At the MACE-MPA-0 (machine-learned potential) level, orthorhombic Ru<sub>2</sub>Si<sub>3</sub>WZr<sub>3</sub> (space group Amm2) shows a ΔH<sub>f</sub> of -0.83 eV per atom.
At the DFT-LDA level, rhombohedral N<sub>2</sub>SiTi (space group R-3m) (remark: doubtful: it includes the strain energy of another functional's geometry) shows a ΔH<sub>f</sub> of -1.37 eV per atom.
At the DFT-LDA level, rhombohedral IrNaO<sub>6</sub>Sr<sub>3</sub> (space group R-3c) (remark: doubtful: it includes the strain energy of another functional's geometry) shows a ΔH<sub>f</sub> of -2.56 eV per atom.
At the PBE+D3(BJ) level, rhombohedral CSSiZn (space group R3m) shows a ΔH<sub>f</sub> of 0.25 eV per atom.
At the PET-OMat-S+D3(BJ) (machine-learned potential) level, a sheet of Sn3S4Se2 (space group Cm) (1 layer) shows a ΔH<sub>f</sub> of -0.40 eV per atom.
At the DFT (PBE) level, PdNiGe2 (space group Pmn21) shows a ΔH<sub>f</sub> of -0.34 eV per atom.
According to PET-OMat-S (machine-learned potential), Al3In3Ga2P2As6 (space group Pm) has a ΔH<sub>f</sub> of -0.35 eV per atom.
At the r2SCAN meta-GGA level, antifluorite Li2S (space group Fm-3m) shows a ΔH<sub>f</sub> of -1.54 eV per atom. In experiments on it, the formation enthalpy is -441 kJ/mol, or -1.52 eV/atom (298 K).
According to DFT-LDA, monoclinic AlIn<sub>3</sub>N<sub>8</sub>Sc<sub>2</sub>Y<sub>2</sub> (space group P2) (remark: doubtful: it includes the strain energy of another functional's geometry) has a ΔH<sub>f</sub> of -1.23 eV per atom.
According to r2SCAN meta-GGA, TiTaNbC3 (space group P3m1) has a ΔH<sub>f</sub> of -0.85 eV per atom.
According to DFT (PBE), rhombohedral CdSnTe<sub>3</sub> (space group R3m) has a ΔH<sub>f</sub> of -0.17 eV per atom.
At the rVV10 level, W4SeTe7 (space group Cm) shows a ΔH<sub>f</sub> of -0.02 eV per atom.
According to PET-OMat-S+D3(BJ) (machine-learned potential), monoclinic I<sub>4</sub>SSb<sub>4</sub>Se<sub>3</sub> (space group Pm) has a ΔH<sub>f</sub> of -0.49 eV per atom.
At the r²SCAN+rVV10 level, trigonal O<sub>4</sub>Pt<sub>4</sub>S<sub>3</sub>Se (space group P3m1) shows a ΔH<sub>f</sub> of -0.47 eV per atom.
At the DFT (PBE) level, monoclinic N<sub>7</sub>Sc<sub>5</sub>Y<sub>2</sub> (space group C2/m) shows a ΔH<sub>f</sub> of -2.05 eV per atom.
According to DFT (PBEsol), Mn4Si3Ge (space group R3) has a ΔH<sub>f</sub> of -0.46 eV per atom.
According to RPBE, Pd3Sb2Se2 (space group C2/m) has a ΔH<sub>f</sub> of -0.33 eV per atom.
At the MACE-MPA-0+D3(BJ) (machine-learned potential) level, tetragonal HfO<sub>12</sub>Sr<sub>4</sub>Zr<sub>3</sub> (space group P4/m) shows a ΔH<sub>f</sub> of -3.52 eV per atom.
According to MACE-MPA-0 (machine-learned potential), trigonal As<sub>2</sub>Cd<sub>2</sub>Eu (space group P-3m1) has a ΔH<sub>f</sub> of -0.64 eV per atom.
At the DFT (PBEsol) level, monoclinic zinc tin trioxide (space group C2/m) shows a ΔH<sub>f</sub> of -1.62 eV per atom.
According to DFT (PBEsol), β-dimagnesium diphosphate (space group C2/m) has a ΔH<sub>f</sub> of -2.63 eV per atom.
According to DFT (PBEsol), tetragonal IrLaP (space group I4<sub>1</sub>md) has a ΔH<sub>f</sub> of -1.19 eV per atom.
According to DFT (PBE), ZrSSe (space group P63mc) (remark: doubtful: it includes the strain energy of another functional's geometry) has a ΔH<sub>f</sub> of -1.27 eV per atom.
According to MS2, a sheet of AgCuF4 (space group P21/c) (1 layer) (remark: doubtful: it includes the strain energy of another functional's geometry) has a ΔH<sub>f</sub> of -1.11 eV per atom.
At the PET-OMat-S (machine-learned potential) level, monoclinic BiGe<sub>4</sub>Sb<sub>3</sub>Te<sub>10</sub> (space group Pm) shows a ΔH<sub>f</sub> of -0.09 eV per atom.
According to DFT (PBE), orthorhombic Ag<sub>2</sub>BiCs<sub>4</sub>Sb (space group Amm2) has a ΔH<sub>f</sub> of -0.38 eV per atom.
At the r2SCAN meta-GGA level, monoclinic Al<sub>6</sub>As<sub>5</sub>In<sub>2</sub>N<sub>3</sub> (space group Pm) shows a ΔH<sub>f</sub> of -0.56 eV per atom.
According to DFT-LDA, monoclinic In<sub>2</sub>STe<sub>2</sub> (space group Cm) has a ΔH<sub>f</sub> of -0.34 eV per atom.
According to r2SCAN meta-GGA, Zr6FeTe2 (space group P-62m) has a ΔH<sub>f</sub> of -0.55 eV per atom.
At the PET-OMat-S (machine-learned potential) level, monoclinic Br<sub>3</sub>Ca<sub>2</sub>P<sub>3</sub>Si<sub>2</sub> (space group Cm) shows a ΔH<sub>f</sub> of -0.72 eV per atom.
At the PET-OMat-S (machine-learned potential) level, orthorhombic MgSiN2 (space group Pna21) shows a ΔH<sub>f</sub> of -1.23 eV per atom.
At the DFT (PBE) level, monoclinic Ge<sub>2</sub>Pb<sub>2</sub>ScTa (space group C2) shows a ΔH<sub>f</sub> of 0.03 eV per atom.